First-principles data

monoclinic Sc3Hf2ZrIr6 in C2/m, monoclinic was studied in N12 (remark: doubtful: it includes the strain energy of another functional's geometry), where its alloy formation enthalpy from the Cmmm parent compounds ScHfIr2 and ScZrIr2 equals 0.270 meV atom⁻¹.